Computed values

MgCu2SiSe4 (space group Pmn21) (+1% uniaxial strain along [010]) was studied in MN12-SX, where its theoretical Eg^dir equals 2.221 eV.
Cu3Mo (space group Pmmn) was studied in SevenNet-0 (machine-learned potential), where its mean atomic volume equals 13 Å3/atom.
Ge4LuTiZr4 (space group P4/m) was studied in HSE06, where its mean density of states in a window of roughly ±0.2 eV centred on EF equals 0.645 states/eV per atom, its Hill-averaged shear modulus GH equals 77.28 GPa, its VRH Young's modulus equals 192.2 GPa, its stiffness matrix element C11 equals 216.6 GPa, its stiffness matrix element C12 equals 90.68 GPa and its stiffness matrix element C13 equals 75.28 GPa.
Within r2SCAN, Ta3MnIr4 (space group Cmmm) is found to have a volumetric mass density of 18.40 g/cm3, an average nearest-neighbor distance ⟨dNN⟩ of 2.691 Å, a lattice parameter a of 7.496 Å, a cell parameter along the b axis of 8.056 Å, a c-axis length of 4.084 Å and a mean Ta-site bond distance (CN = 12) of 2.816 Å.